{"compound": "TiSi2C3", "space_group": "Pmm2, orthorhombic", "system": "on the lattice of ZrSi2C3", "method": "HSE06", "calculated band gap [eV]": 2.06}
{"compound": "KC2N2Br", "space_group": "C2/m, monoclinic", "method": "PBEsol", "harmonic mean of the directional hole effective masses [m_0]": 2.500, "shear modulus (VRH average) [GPa]": 2.77, "Hill Young's modulus E_H [GPa]": 7.59, "Poisson's ratio from the Hill-averaged bulk and shear moduli": 0.371, "polycrystalline longitudinal sound velocity [km/s]": 2.634}
{"compound": "GaAl2BSb4", "space_group": "P3m1, trigonal", "method": "PBEsol", "remark": "metallic, and in good metals electrons carry most of the heat; the lattice part leaves out scattering by electrons, so may be too high", "lowest zone-centre optic mode frequency (negative when imaginary) [cm-1]": 36.76, "mean phonon thermal conductivity κ_ph at a temperature of 300 K [W/(m K)]": 14.62, "300 K lattice thermal conductivity (LTC) transverse to the c axis [W/(m K)]": 16.48, "orientation-averaged phonon thermal conductivity at room temperature for isotopically pure material [W/(m K)]": 14.97}
{"compound": "Co2AlGe2", "space_group": "P-3m1", "method": "PET-OMat-S (machine-learned potential)", "mean atomic volume [Å^3/atom]": 13.7}
{"compound": "palladium platinum bromide (PdPtBr6)", "space_group": "R-3, rhombohedral", "method": "PBEsol", "lowest zone-centre optic mode frequency (negative when imaginary) [cm-1]": 53.59}
{"compound": "Li2InBS4", "space_group": "I-4, tetragonal", "method": "rMGGAC", "remark": "doubtful", "harmonic mean of the directional hole effective masses [m_0]": 1.140}
{"compound": "zinc oxide", "space_group": "F-43m, cubic", "system": "+3.38% shear strain between [001] and [110]", "observed": "unstrained ZnO (zinc blende, F-43m): band gap = 3.27 eV", "method": "HSE06", "calculated band gap [eV]": 2.18}
{"compound": "strontium zinc indium germanide (SrZnInGe2)", "space_group": "Imm2, orthorhombic", "method": "optB88-vdW", "density of electronic states g(E) within roughly 0.2 eV on either side of the Fermi level [states/eV per atom]": 0.326}
{"compound": "magnesium silver phosphide (MgAg4P2)", "space_group": "P42/mnm, tetragonal", "method": "r²SCAN+D3(BJ)", "density of electronic states g(E) within roughly 0.4 eV on either side of the Fermi level [states/eV per atom]": 0.105}
{"compound": "TaTiGe2Si2", "space_group": "C2, monoclinic", "system": "on the lattice of ZrTiGe2Si2", "method": "r2SCAN", "average distance from each atom to its closest neighbor [angstrom]": 2.635, "average Ta-site bond length (10 nearest neighbors) [angstrom]": 2.814}
{"compound": "Ge2Si", "space_group": "I41/amd", "system": "+1% biaxial strain in the (110) plane", "method": "LDA", "mean atomic volume [Å^3/atom]": 21.6}
{"compound": "orthorhombic SrCuO2", "system": "at 2.5 GPa", "method": "LDA+U", "density of electronic states g(E) within roughly 0.2 eV on either side of the Fermi level [states/eV per atom]": 0.169}